Calculated properties

DFT-HSE06 run on Li6ScGaN4 (I213) finished: theoretical electronic band gap = 3.68 eV
DFT-HSE06 run on CsPaO3 (Pm-3m) finished: theoretical electronic band gap = 4.80 eV
r²SCAN+U run on 2H-CuScO2 (P6_3/mmc, no. 194) finished: theoretical electronic band gap = 3.09 eV; vs measured: CuScO2 (phase not stated): optical gap = 3.3 eV
DFT-HSE06 run on Ba3SiTe5 (Pnma, no. 62) finished: theoretical electronic band gap = 1.88 eV
r²SCAN+rVV10 run on BaSrSi (F-43m) finished: theoretical electronic band gap = 0.30 eV
DD-r²SCANH with spin-orbit coupling run on LiNbO3 (Pna2_1, no. 33) finished: theoretical electronic band gap = 5.28 eV; vs measured: LiNbO3 (R3c): optical gap = 3.72 eV (single crystal, undoped)
DFT-HSE06 run on SbNOF6 (R3, no. 146) finished: theoretical electronic band gap = 4.73 eV
DFT-HSE06 run on Ca5Pb3Zr8O24 (Pmc2_1, no. 26) finished: theoretical electronic band gap = 4.47 eV
DFT-HSE06 run on SrLaTiTaO4N2 (P1) finished: theoretical electronic band gap = 2.38 eV
DFT-HSE06 run on PbGe2I6 (R-3, no. 148) finished: theoretical electronic band gap = 2.68 eV
DFT-HSE06 run on BaY4Ge3Si2O17 (P-1, no. 2) finished: theoretical electronic band gap = 5.66 eV
HSE06+D3 run on TiGe2N4 (R-3m, no. 166) finished: theoretical electronic band gap = 2.06 eV